- Cu3Sc3SeS5 [P31m]: DFT-PBEsol formation energy -1.1 eV per atom
- LaZnN [P4_2/mmc]: hybrid DFT (HSE06) (remark: doubtful: it includes the strain energy of another functional's geometry) formation energy -0.5 eV per atom
- HfTiCu [P4/nmm]: MACE-MPA-0 (machine-learned potential) volume 17 Å³ per atom
- scandium niobate (ScNbO4) [C2/c]: optPBE-vdW volume 11 Å³ per atom
- Mg3Sc2Os [P4/mmm]: hybrid DFT (HSE06) formation energy -0.3 eV per atom
- ZrAuCu2 [Pmm2]: PET-MAD-S 1.6 (machine-learned potential) (remark: doubtful: it relaxed to a cell whose proportions differ from the given one's by over 8%) formation energy -0.2 eV per atom
- TaPtS3Se [P3m1]: rVV10 lowest optical phonon at the zone centre (negative if imaginary) 26.50 cm⁻¹
- Rb2PbZnF6 [Fm-3m], on the lattice of Rb2CdZnF6: DD-RSH-CAM calculated band gap 7.6 eV
- WC-type tantalum monocarbide, +1.12% shear strain between [11-20] and [1-100]: DFT-PBEsol calculated band gap 0.0 eV
- CsRbNiO2 [Cmcm]: DFT (r2SCAN) net magnetic moment 0.4 μB per atom
- PtAu2 [C2/m], +2.4% uniaxial strain along [100], other dimensions held: DFT-PBEsol lowest optical phonon at the zone centre (negative if imaginary) 72.50 cm⁻¹
- MgScPt2Ga2 [P-3m1]: SCAN+rVV10 formation energy -1.1 eV per atom
- BeGaAlSe4 [I-4], -0.8% biaxial strain in the (001) plane: WC volume 22 Å³ per atom
- AgAlGeSe4 [I-4]: TM mean electron effective mass 0.52 electron masses
- Be2CuAlTe4 [I-42m]: PET-OMat-S (machine-learned potential) elastic constant C44 39.42 GPa, Poisson's ratio (Hill average) 0.262, longitudinal speed of sound in a polycrystal 4.311 km/s, transverse speed of sound in a polycrystal 2.450 km/s, elastic Debye temperature 276.2 K
- Mg3PCl3 [Pm]: PBEsol+D3(BJ) (remark: doubtful: it includes the strain energy of another functional's geometry) formation energy -1.3 eV per atom
- CaLaAlGaSi2 [C2/m]: DFT (r2SCAN) volume 22 Å³ per atom
- YRe2Ga2C [P4/mmm]: hybrid DFT (HSE06) density of states within about 0.2 eV of the Fermi level 0.347 states/eV per atom, shear modulus (Hill average) 92.38 GPa, Young's modulus (Hill average) 239.0 GPa, elastic constant C11 469.7 GPa, elastic constant C12 84.40 GPa, elastic constant C13 96.86 GPa
- InAlBP3 [Pmn2_1]: DFT-PBEsol (remark: without LO-TO splitting) highest zone-center phonon frequency 671 cm⁻¹
- SrTi2Ir3 [P4/mmm]: SevenNet-l3i5 (machine-learned potential) shear modulus (Hill average) 33.07 GPa, Young's modulus (Hill average) 91.70 GPa, elastic constant C11 156.9 GPa, elastic constant C12 119.9 GPa, elastic constant C13 110.2 GPa, elastic constant C33 231.4 GPa
- In4SbAsBi2 [I-4]: WC formation energy 0.0 eV per atom
- D019 WIr3 [P6_3/mmc]: r²SCAN+rVV10 (remark: doubtful) density of states within about 0.2 eV of the Fermi level 0.489 states/eV per atom
- Mg2Hg4Se5S [Cm], -0.75% biaxial strain in the (100) plane: r²SCAN+D4 energy relative to the unstrained cell 0.643 meV/atom, mean in-plane stress, positive in tension -0.501 GPa
- Mg3HgS4 [P-43m], at 2 GPa: PET-MAD-S 1.6 (machine-learned potential) mean lattice thermal conductivity at 300 K 5.303 W/(m K), mean lattice thermal conductivity at 300 K with a single isotope of each element 5.417 W/(m K)
- Cd2Hg2SeS2Te [Pm], +1% uniaxial strain along [010]: hybrid DFT (HSE06) calculated band gap 0.4 eV
- BaSrSbCl [R3m]: DFT (r2SCAN) hole mass (harmonic mean over directions) 0.650 m_e
- Sr2CaO3 [P-3m1]: DFT-PBEsol mean electron effective mass 0.51 electron masses
- AlSiS [R-3m], at 2 GPa: optB88-vdW calculated band gap 0.9 eV
- Ca3SbIBr2 [P4/mmm]: DFT (LDA) mean electron effective mass 0.33 electron masses
- Mg3ZnSi2O8 [Cm]: hybrid DFT (HSE06) shortest distance from Si to its first shell of neighbours 1.705 Å, longest distance from Si to its first shell of neighbours 1.876 Å
- HfPdAgAl [F-43m], at 10 GPa: hybrid DFT (HSE06) (remark: without LO-TO splitting) highest zone-center phonon frequency 254 cm⁻¹
- NbVN2 [P-6]: LDA (VWN) density of states within about 0.4 eV of the Fermi level 0.211 states/eV per atom